{"formula": "alpha-cristobalite SiO2 (101) surface, single silanol coverage 4.9 /nm²", "case": "reaction O-SiMe3* + MgCp2 → O-Mg(C5H5)* + Si(C5H5)Me3 (inhibitor's displacement; following O-H* + SiMe3(NMe2) → O-SiMe3* + HNMe2; the grafted Si is bonded to one O of the surface), 1.63 nm² supercell", "xc": "r2SCAN+rVV10", "remark": "not checked against measurements", "activation barrier (from the adsorbed state) [eV]": 2.37, "transition-state energy (relative to the separated reactants) [eV]": 1.50, "reverse barrier (from the adsorbed products) [eV]": 1.73, "overall barrier (largest rise from any state to a later one, desorption included) [eV]": 2.37}
{"formula": "hydrogen-passivated (2×1) reconstruction of the silicon (001) surface, outside the reaction site", "case": "reaction GeH4(g) → GeH3* + H* (dissociative adsorption) at neighbouring atoms of two dimers in one row (bare Si and bare Si), 2.36 nm² supercell", "xc": "HSE06-D3(BJ)//r2SCAN+rVV10", "remark": "r2SCAN+rVV10 missed its lab check on barriers; the saddle may be that of another motion", "activation barrier (from the adsorbed state) [eV]": 0.03, "transition-state energy (relative to the separated reactants) [eV]": -0.21, "reverse barrier [eV]": 2.53}